PET-MAD-S 1.6 (machine-learned potential) predicts that Sc2InN3 [P-3m1, No. 164] has a volume of 11.7 Å³ per atom.
PET-OMat-S (machine-learned potential) predicts that Cs2ZnSnI6 [P4/m, No. 83] has a formation energy of -1.03 eV per atom.
PET-OMat-S (machine-learned potential) predicts that Ga5AlP6 [R3, No. 146] has a formation energy of -0.45 eV per atom.
vdW-DF-cx gives SrFe2P4O14 [P-1, No. 2] ((001) in-plane biaxial strain of +3%) (remark: not the ground state) a net magnetic moment of 0.48 μB per atom.
PBEsol+D3(BJ) predicts that Ga8P2As3Sb3 [P3m1] has a calculated band gap of 0.00 eV.
r2SCAN gives MgZn2O3 [P63mc] a volume of 11.8 Å³ per atom.
EAM (force field) predicts that delta-Al3Ni2 (+1.6% uniaxial deformation along [0001]) has an energy relative to the unstrained cell of 1.043 meV/atom and a uniaxial stress, positive in tension of 1.307 GPa.
PET-OMAD-S (machine-learned potential) gives BaHg2As2 [I4/mmm, No. 139] (-1.2% uniaxial deformation along [110]) a volume of 25.5 Å³ per atom.
HSE06@PBE predicts that KH2PO3Te [Cm, No. 8] (-1.2% uniaxial deformation along [010]) has a calculated band gap of 4.08 eV.
PBE+D3(BJ) predicts that β-hafnium nitride bromide has a hole mass (harmonic mean over directions) of 0.953 m_e.
PET-OMat-S (machine-learned potential) gives Mn3Si (trimanganese silicide) [Pm-3m, No. 221] (with the lattice vectors of Ni3Si) a bulk modulus of 295 GPa.
r2SCAN gives Al3B5N8 [Cm] (+1% uniaxial strain along [100]) a lattice constant a of 9.772 Å, a lattice constant b of 5.500 Å, a lattice constant c of 4.828 Å, a density of 3.382 g/cm³, a mean distance to the nearest neighbour of 1.641 Å and a shortest distance from B to its first shell of neighbours of 1.571 Å.